Formula & Space group & Case & Method & Remark & Result \\
\hline
Ag1 Bi3 O10 P2 & P1 & bismuth antisite on the silver site & HSE06 & further charges may be stable & transition level above valence band (+2/+1) 2.99 eV; transition level below conduction band (+2/+1) 0.73 eV \\
Hf7 O16 Zr1 & P1̄ & oxygen self-interstitial, Δμ at the growth limit of lowest defect ΔH_f & r2SCAN with HSE06 band edges & - & formation energy with Fermi level in mid gap 1.79 eV \\